DFT results

SiO2 on 4H-SiC(1-100), model's 2 C atoms bonded to three Si and one H in the 4H-SiC in a stack | PBEsol on HSE06 geometries (remark: atoms' shifts narrowly missed their lab check; one small model of the interface) | mean initial-state C 1s binding-energy shift (relative to the mean line inside the 4H-SiC) -0.23 eV | lowest initial-state C 1s binding-energy shift (relative to the mean line inside the 4H-SiC) -0.27 eV | highest initial-state C 1s binding-energy shift (relative to the mean line inside the 4H-SiC) -0.19 eV